DFT results

1. CoGa10La3 [Immm, No. 71], spin-orbit: if heavy: r2SCAN with the coupling to phonons Sommerfeld constant from r2SCAN with any spin-orbit coupling correction included 16.46 mJ/(mol K²)
2. AlCNSi [P3m1, No. 156]: HSE06 theoretical lowest direct bandgap 5.39 eV
3. Rh3Te2 [Cmcm, No. 63], (130) surface: r2SCAN surface energy γ 0.67 J/m²
4. hexagonal La2O2S [P-3m1, No. 164]: r2SCAN+rVV10 phonon thermal conductivity κph in the direction where it is highest, from the Boltzmann equation with r2SCAN at 300 K 13.35 W m⁻¹ K⁻¹